DFT results

compound & space group & case & method & result \\
\hline
Tl4ZrS4 & P-1, No. 2 & - & r2SCAN+rVV10 & magnetization M 0.00 μB/atom \\
Na2PbSe2 & P-3m1, No. 164 & - & perturbation theory for the dielectric response (r2SCAN) & high-frequency relative permittivity used in polaron modelling 6.58 \\
NaZnInTe3 & Cc, No. 9 & - & r²SCAN & volume per atom 34.6 Å3/atom \\
La3Pd2Al7 & R-3m, No. 166 & - & PBEsol & E_f -0.68 eV/atom \\
In3AsTe3 & R3m & temperature: 300, bands: hse06, carriers: holes, doping: 19 & strained cells' stresses (r2SCAN+rVV10) & longitudinal modulus used as AMSET input 57 GPa \\
CaSc2Se4 & P2/m, No. 10 & - & perturbation theory for the dielectric response (r2SCAN) & high-frequency relative permittivity used in polaron modelling 6.92 \\
SrRh3Pb5 & P6/mmm & - & r²SCAN & volumetric mass density 10.11 g/cc; cohesive energy per atom 3.78 eV/atom; density of states at the Fermi level 0.534 per eV per atom \\
TlScOF2 & P4/mmm & - & PBEsol & ε_inf 4.57; lowest optical phonon frequency ω_opt(Γ) -17 cm^-1; maximum zone-center phonon frequency with LO-TO splitting 667 cm^-1; maximum principal-axis Born charge Z* for Sc 6.11 e; largest principal refractive index 2.23 \\
InGaSe2 & Pmn2_1, No. 31 & - & r2SCAN+rVV10 & εs 16.2 \\
Y3Mg3Pt4Au2 & P-3m1 & - & r²SCAN & volumetric mass density 10.86 g/cc; energy relative to competing phases 63 meV per atom; cohesive energy per atom 4.89 eV/atom; density of states at the Fermi level 0.52 per eV per atom \\
LiCa4B3N6 & Im-3m, No. 229 & - & HSE06 & calculated band gap 3.34 eV \\
CaTiN2 & I-42d, No. 122 & - & r²SCAN & E_f -1.56 eV/atom \\